Simulation summary

When a S substitutional on Br in Cu<sub>2</sub>SeBr in R3m, rhombohedral (substituted fraction x = 1/7) is calculated with PBEsol, the lattice constant a is 3.842 Å, the cell parameter along the c axis is 19.28 Å, the ⟨d⟩ from the doped site to its 4 NNs is 2.189 Å and the relative change in mean atomic volume is -1.903 %.
We ran r²SCAN on SiGeC<sub>2</sub> in P-4m2, tetragonal and found that its lattice constant a is 3.157 Å and its cell parameter along the c axis is 8.916 Å.
When an As substitutional on N (site 6 of 6) in Ga<sub>5</sub>AlN<sub>6</sub> in P3m1, trigonal (substituted fraction x = 1/18) is calculated with PBE, the lattice constant a is 3.248 Å, the cell parameter along the c axis is 15.87 Å, the ⟨d⟩ from the doped site to its 4 NNs is 2.303 Å and the relative change in mean atomic volume is 4.411 %.
When Pb substituting for Ga (next to 2 N) in Ga4NAs2Sb in Pmm2 (1 in 16) is calculated with r²SCAN, the lattice constant a is 3.903 Å, the unit-cell parameter b is 7.859 Å, the cell parameter along the c axis is 5.524 Å, the ⟨d⟩ from the doped site to its 2 NNs is 2.657 Å and the relative change in mean atomic volume is 2.534 %.
We ran PBEsol on a S substitutional on N (site 1 of 4) in B<sub>3</sub>N<sub>2</sub>P in Cm, monoclinic (substituted fraction x = 1/12) and found that its lattice constant a is 10.31 Å, its unit-cell parameter b is 2.787 Å, its cell parameter along the c axis is 6.830 Å, its ⟨d⟩ from the doped site to its 4 NNs is 1.890 Å and its relative change in mean atomic volume is 3.445 %.
We ran r²SCAN on LaYO3 in P-3m1 and found that its lattice constant a is 3.806 Å, its cell parameter along the c axis is 11.93 Å, its mass density is 6.121 g/cc, its mean NN distance is 2.356 Å and its separation of the closest pair of atoms is 2.264 Å.
When ZrTa<sub>4</sub>C<sub>5</sub> in R-3m, rhombohedral is calculated with PBE, the lattice constant a is 3.194 Å and the cell parameter along the c axis is 39.17 Å.
We ran r2SCAN+D3(BJ) on a P substitutional on S (next to 3 Nb) in NbMoSSe<sub>3</sub> in P3m1, trigonal (substituted fraction x = 1/6) and found that its lattice constant a is 3.350 Å, its cell parameter along the c axis is 25.49 Å, its ⟨d⟩ from the doped site to its 3 NNs is 2.428 Å and its relative change in mean atomic volume is 0.270 %.
We ran PBE+D3(BJ) on a Ti substitutional on Sb (6-fold site) in antimony triselenide in Pnma, orthorhombic (x_Ti = 12.5%) and found that its lattice constant a is 11.43 Å, its unit-cell parameter b is 3.940 Å, its cell parameter along the c axis is 11.08 Å, its ⟨d⟩ from the doped site to its 6 NNs is 2.692 Å and its relative change in mean atomic volume is -5.370 %.
When Pt<sub>3</sub>SSe<sub>5</sub> in R3, rhombohedral is calculated with r2SCAN+D3(BJ), the lattice constant a is 6.404 Å and the cell parameter along the c axis is 15.71 Å.
We ran PBE on an Au substitutional on Hg in HgZnSSe in R3m, rhombohedral (ε<sub>biaxial</sub> = +3%, strain plane (0001) in the ordered-cell basis, Au doping level 14.3%) and found that its lattice constant a is 4.229 Å, its cell parameter along the c axis is 20.12 Å, its ⟨d⟩ from the doped site to its 4 NNs is 2.563 Å and its relative change in mean atomic volume is -0.496 %.
We ran r²SCAN on a Ga substitutional on Si (9-fold site) in HfReSi in P-62m, hexagonal (x_Ga = 16.7%) and found that its lattice constant a is 6.967 Å, its cell parameter along the c axis is 3.371 Å, its ⟨d⟩ from the doped site to its 9 NNs is 2.707 Å and its relative change in mean atomic volume is 0.766 %.